Calculated properties

When Cd2 Hg1 Mg2 Te5 (space group R3m) is calculated with r2SCAN meta-GGA, the electron effective mass is 0.10 m_e. We ran PET-OMAD-S (machine-learned potential) on Mg2 Pd3 Sc1 (space group P4/mmm) (-1.5% strain applied along the [110] axis) (remark: without LO-TO splitting) and found that its highest zone-center phonon is 291 cm-1. We ran WC on Cd4 O3 S1 (space group P6₃mc) and found that its energy of mixing from CdS and CdO in the P63mc structure is 24.93 meV/atom. When GaAl2B2N5 (space group Imm2) is calculated with SCAN (remark: doubtful: it includes the strain energy of another functional's geometry), the formation energy is -1.11 eV/atom.